Computed values

monoclinic Na4Lu(CO3)3F (space group Cc, #9) was studied in DFT-r2SCAN, where its mean Bader effective charge Q_B of Na equals 0.90 e, its mean Bader effective charge Q_B of Lu equals 2.28 e, its mean Bader effective charge Q_B of C equals 2.35 e, its mean Bader effective charge Q_B of O equals -1.34 e and its mean Bader effective charge Q_B of F equals -0.84 e. Within DFT-r2SCAN, MgMn4GaC2 (space group P-6m2) is found to have a mean Bader effective charge Q_B of Mg of 1.40 e, a mean Bader effective charge Q_B of Mn of 0.44 e, a mean Bader effective charge Q_B of Ga of -0.33 e and a mean Bader effective charge Q_B of C of -1.41 e. Within r2SCAN+rVV10, monoclinic magnesium formate dihydrate (C2H6MgO6) (space group P2_1/c, #14) is found to have a mean Bader effective charge Q_B of Mg of 1.78 e, a mean Bader effective charge Q_B of H of 0.46 e, a mean Bader effective charge Q_B of C of 1.70 e and a mean Bader effective charge Q_B of O of -1.32 e. orthorhombic Mo13Cr3 (space group Amm2, #38) was studied in DFT-r2SCAN, where its mean Bader effective charge Q_B of Mo equals -0.06 e and its mean Bader effective charge Q_B of Cr equals 0.27 e. Within DFT-r2SCAN, orthorhombic SrPd4Pt (space group Cmmm, #65) is found to have a mean Bader effective charge Q_B of Sr of 1.45 e, a mean Bader effective charge Q_B of Pd of -0.23 e and a mean Bader effective charge Q_B of Pt of -0.52 e. orthorhombic silver tetrachloropalladate (Ag2PdCl4) (space group Cmce, #64) was studied in DFT-r2SCAN, where its mean Bader effective charge Q_B of Ag equals 0.63 e, its mean Bader effective charge Q_B of Pd equals 0.69 e and its mean Bader effective charge Q_B of Cl equals -0.49 e. Within DFT-r2SCAN, tetragonal Pd2AuZn9 (space group P4/mmm, #123) is found to have a mean Bader effective charge Q_B of Pd of -0.64 e, a mean Bader effective charge Q_B of Au of -0.89 e and a mean Bader effective charge Q_B of Zn of 0.24 e. orthorhombic Ni2CoTe2 (space group Ibam, #72) was studied in DFT-r2SCAN, where its mean Bader effective charge Q_B of Ni equals 0.09 e, its mean Bader effective charge Q_B of Co equals -0.02 e and its mean Bader effective charge Q_B of Te equals -0.08 e. Within DFT-r2SCAN, La2MgGa3Al4 (space group P-4m2) is found to have a mean Bader effective charge Q_B of La of 1.33 e, a mean Bader effective charge Q_B of Mg of 1.46 e, a mean Bader effective charge Q_B of Ga of -1.80 e and a mean Bader effective charge Q_B of Al of 0.32 e. Within DFT-r2SCAN, tetragonal La2Ag4InAl3 (space group P-4m2, #115) is found to have a mean Bader effective charge Q_B of La of 1.55 e, a mean Bader effective charge Q_B of Ag of -1.37 e, a mean Bader effective charge Q_B of In of -0.06 e and a mean Bader effective charge Q_B of Al of 0.82 e. Within DFT-r2SCAN, CsRb2KAu4 (space group R-3m) is found to have a mean Bader effective charge Q_B of Cs of 0.75 e, a mean Bader effective charge Q_B of Rb of 0.78 e, a mean Bader effective charge Q_B of K of 0.80 e and a mean Bader effective charge Q_B of Au of -0.78 e. orthorhombic ScMn2B6 (space group Immm, #71) was studied in DFT-r2SCAN, where its mean Bader effective charge Q_B of Sc equals 1.66 e, its mean Bader effective charge Q_B of Mn equals 0.73 e and its mean Bader effective charge Q_B of B equals -0.52 e.